We ran HSE06 on a neutral native germanium interstitial in ordered YNi2Sn0.5Ge1.5 [P-4m2, #115] (supercell size: 30 atoms) and found that its near-Fermi-level density of states (DOS, window half-width ≈ 0.4 eV) is 0.362 states/eV per atom.

We ran PBEsol on Cu5S7Si2 [C2, #5] (remark: doubtful: it relaxed to a cell whose proportions differ from the given one's by over 8%) and found that its near-Fermi-level density of states (DOS, window half-width ≈ 0.4 eV) is 0.406 states/eV per atom.

When Bi2CaIn2Sn [Pmc2_1, #26] is calculated with HSE06, the near-Fermi-level density of states (DOS, window half-width ≈ 0.4 eV) is 0.354 states/eV per atom.

When a neutral tin-site vacancy (next to 3 Ge and 1 Sn) in Ge5Sn2 [P-1, #2] (supercell size: 28 atoms) is calculated with HSE06, the near-Fermi-level density of states (DOS, window half-width ≈ 0.4 eV) is 0.172 states/eV per atom.

When a zirconium dopant on a titanium site in ordered Hf0.5Ti0.5Mn2 [F-43m, #216] (1 in every 4 substituted) is calculated with r2SCAN (remark: doubtful), the near-Fermi-level density of states (DOS, window half-width ≈ 0.4 eV) is 0.843 states/eV per atom, the spin polarization around the Fermi energy is 39.88 %, the cell spin magnetic moment is 18.08 Bohr magnetons and the largest on-site spin moment is 1.747 Bohr magnetons.

When a germanium dopant on an aluminum site (site 1 of 2) in Al3Ir [Pnma, #62] (1 in every 24 substituted) is calculated with r2SCAN, the near-Fermi-level density of states (DOS, window half-width ≈ 0.4 eV) is 0.228 states/eV per atom.

When a gallium dopant on an aluminum site in AlO6Si2 [C222, #21] (1 in every 4 substituted) is calculated with LDA, the near-Fermi-level density of states (DOS, window half-width ≈ 0.4 eV) is 0.602 states/eV per atom.

When a neutral Ba-on-Ti antisite in Ba2Ti2O5 [P4/mmm] (36-atom cell) is calculated with PBEsol, the near-Fermi-level density of states (DOS, window half-width ≈ 0.4 eV) is 0.332 states/eV per atom.

When Ga3MoZr4 [I4/mcm, #140] is calculated with r2SCAN, the near-Fermi-level density of states (DOS, window half-width ≈ 0.4 eV) is 0.865 states/eV per atom, the G_VRH is 51.07 GPa, the Young's modulus (Voigt–Reuss–Hill average) is 135.6 GPa, the second-order elastic constant C11 is 225.3 GPa, the second-order elastic constant C12 is 101.0 GPa and the second-order elastic constant C13 is 79.53 GPa.

We ran r2SCAN on Ti17Sn [Cmme] (far pair) and found that its near-Fermi-level density of states (DOS, window half-width ≈ 0.4 eV) is 1.027 states/eV per atom and its binding energy Eb of the defect pair (negative for attraction) is 0.082 eV.

We ran r2SCAN on a nickel dopant on a silicon site in HfSiW [Pnma, #62] (1 in every 8 substituted) and found that its near-Fermi-level density of states (DOS, window half-width ≈ 0.4 eV) is 0.356 states/eV per atom.

We ran HSE06+D3(BJ) on a phosphorus dopant on a sulfur site (site 1 of 4) in MoNb2S8V [Imm2, #44] (1 in every 16 substituted) (remark: doubtful: the cells may differ in a second way, such as a distortion that only some of them made, so their differences needn't come from the stated change) and found that its near-Fermi-level density of states (DOS, window half-width ≈ 0.4 eV) is 0.370 states/eV per atom.